Calculated properties

## bare Cu(111) as against amorphous SiO2 with 4.1 × 10¹⁴ OH/cm², initial uptake of methoxo(methyl)bis(methylcyclopentadienyl)hafnium after the inhibitor acetylacetone (enol) (100 Pa; a layer with a one-molecule gap in each cell wherever it stays), precursor at 10 Pa
transition-state theory on r2SCAN+rVV10 (no better than guessing on published processes) results
remark: this method missed its lab check on sticking probabilities; first steps on ideal surfaces, not a film's selectivity; one patch of a glass that a learned potential made; the limits are for a further step that takes 1 s or no time; the reference surface relaxed to a lower form; the slab has a lower form; this approach missed its lab check on selectivity; uptake on Cu(111) is rough
lower limit of log_10[R_uptake(Cu(111))/R_uptake(SiO2)] at 150 °C: -12.6
lower limit of log_10[R_uptake(Cu(111))/R_uptake(SiO2)] at 250 °C: -13.1
lower limit of log_10[R_uptake(Cu(111))/R_uptake(SiO2)] at 350 °C: -12.9
upper bound of log_10(r_Cu(111)/r_SiO2), r = uptake rate, at 150 °C: -9.6
upper bound of log_10(r_Cu(111)/r_SiO2), r = uptake rate, at 250 °C: -8.4
upper bound of log_10(r_Cu(111)/r_SiO2), r = uptake rate, at 350 °C: -7.0